{"formula": "dissociation of adsorbed Cp into cyclo[CCHCHCHCH]* and H* on the Si/Ti-terminated Ti₅Si₃(0001) surface", "xc": "rev-vdW-DF2", "remark": "this method missed its lab check; the program warned about an electronic state", "activation barrier relative to the adsorbed reactant [eV]": 0.76}
{"formula": "monoclinic gallium(III) oxide", "case": "N_{O}–Li_{Ga} pair, charge +2, spin 1/2, on the Ga site with 4 O at a mean 1.84 Å and the O site with 3 Ga at a mean 1.87 Å, about C1 symmetry, nucleus: N with 2 O at 1.33 to 1.34 Å, 1 Ga at 2.06 Å and 1 Li at 2.15 Å, part of the defect and with the most spin", "xc": "r2SCAN on HSE06 geometries", "¹⁴N quadrupole coupling constant e²qQ/h [MHz]": 4.49, "local spin population from Voronoi analysis [electrons]": 0.548}
{"formula": "InGaZnO4", "sg": "P2/m", "case": "Sn on In's site next to Zn on Ga's site, with its cations ordered, on the In site with 6 O neighbours at a mean 2.19 Å, net spin 1 μB at charge +1 and 0 μB at charge 0", "xc": "DD-r2SCAN + one-dimensional multiphonon theory with HSE06 coupling", "remark": "the carrier changes its orbital on the way; other routes probably dominate; such values missed their lab check badly, and real capture can be far faster", "electron capture cross-section σ_n at 300 K via direct multiphonon emission, defect charge q = +1 before capture [cm²]": 4.3e-24}
{"formula": "gaseous Bi(NMe2)", "case": "name: (dimethylamido)bismuth", "xc": "G0W0@ωB97X-D3(BJ)//ωB97X-D3(BJ)", "remark": "not checked against measurements; a ground state's spin is unsure", "electron binding energy of occupied level 13, numbered downward from the highest with degenerate levels taken together [eV]": 18.4, "electron binding energy of occupied level 14, numbered downward from the highest with degenerate levels taken together [eV]": 20.1, "electron binding energy of occupied level 15, numbered downward from the highest with degenerate levels taken together [eV]": 20.1, "electron binding energy of occupied level 16, numbered downward from the highest with degenerate levels taken together [eV]": 22.8, "electron binding energy of occupied level 17, numbered downward from the highest with degenerate levels taken together [eV]": 27.2}